Calculated properties

r2SCAN+rVV10 predicts that TaNbPo₆ [Amm2] has a net spin moment of 0.0 μB/atom.

r2SCAN+rVV10 gives CdZnSeS [P3m1] a net spin moment of 0.0 μB/atom.

r²SCAN gives Ca₂Te₂O₇ [Fd-3m] a net spin moment of 0.0 μB/atom.

r2SCAN+rVV10 gives Nb₂O₃F₃ [P-3m1] a net spin moment of 0.1 μB/atom.

HSE gives Bi2HfO4F2 [I4/mmm] a net spin moment of 0.0 μB/atom.

r²SCAN predicts that CaHfZrN₃ [P3m1] has a net spin moment of 0.0 μB/atom.

r²SCAN gives orthorhombic CaHfO3 [Pnma] a net spin moment of 0.0 μB/atom.

r2SCAN0 gives Ge3SiO8 [Cmmm] a net spin moment of 0.0 μB/atom.

r2SCAN+U gives K₄ZnMnV₄O₁₄ [P-4] (remark: the magnetic order is undecided) a net spin moment of 0.2 μB/atom.

r²SCAN gives Cd₃ZnS₄ [I-42m] a net spin moment of 0.0 μB/atom.

r²SCAN gives Tm₆IrPt₆Au [R-3] (remark: 4f moments left out) a net spin moment of 0.0 μB/atom.

r²SCAN predicts that ScTiNi₂ [Fm-3m] has a net spin moment of 0.0 μB/atom.